Calculated properties

We ran DFT (PBE) on Sc2GaN3 (space group Immm) and found that its volume is 11.0 Å³/atom. We ran DFT (PBEsol) on substitutional copper on the zirconium site (Cu(Zr)) in ordered Hf0.5Zr0.5O2 (space group P-4m2) (site fraction 1/4) and found that its cell spin magnetic moment is 1 Bohr magnetons and its highest spin moment of any atom is 0.346 Bohr magnetons. We ran r2SCAN meta-GGA on ordered InP0.75As0.25(010) surface (space group Cm) (4.2 Å thin film) and found that its electron affinity is 3.49 eV. When Ta2CrSi6(001) surface (space group C222) (6.5 Å thin film) is calculated with r2SCAN+rVV10 (remark: doubtful: it includes the strain energy of another functional's geometry), the surface energy per unit area is 2.58 J/m^2. When P substituting for S (site 2 of 7) in W4S7Se (space group Pm) (14.3% P) is calculated with r2SCAN meta-GGA, the theoretical largest E_g near the Fermi energy is 0.441 eV and the theoretical energy gap between occupied and unoccupied states is 0.000 eV. When a sheet of ordered ZrS0.5SeTe0.5 (space group Pm) (1 monolayer) is calculated with PBE+D3(BJ) (remark: doubtful), the density of states N(E) averaged over approximately E_F ± 0.2 eV is 0.126 states/eV per atom. We ran rVV10 on P substituting for O (site 3 of 3) in CrO3 (space group Ama2) (under -1.2% of biaxial strain in the (001) plane, 16.7% P) (remark: doubtful) and found that its highest spin moment of any atom is 1.913 Bohr magnetons. When Ge5Si(100) surface (space group Imm2) (H-passivated thin film, t = 8.1 Å) is calculated with DFT (PBE), the electron affinity is 3.50 eV. When a neutral aluminum-on-phosphorus antisite defect (Al(P)) (next to 1 Al and 3 Ga) in ordered Ga0.5Al0.5P (space group R3m) (28-atom simulation cell, with respect to the elemental phases) is calculated with DFT (PBE), the defect formation energy is 3.45 eV. We ran r2SCANh on Al4MgZnO8 (space group F-43m) (remark: doubtful: it includes the strain energy of another functional's geometry) and found that its energy relative to the composition-weighted average of Al2ZnO4 and Al2MgO4 in their Fd-3m forms is -1.336 meV/atom. When PbZnSeTe (space group R3m) is calculated with PET-MAD-S 1.6+D3(BJ) (machine-learned potential), the bulk modulus K is 23 GPa. When In2GaP2As(010) surface (space group Imm2) (12.3 Å thin film) is calculated with DFT (PBEsol), the ionization energy is 4.97 eV.